1. K$_3$YSb$_2$Te$_6$ [C2/m]: r²SCAN+rVV10 E$_f$ -0.96 eV per atom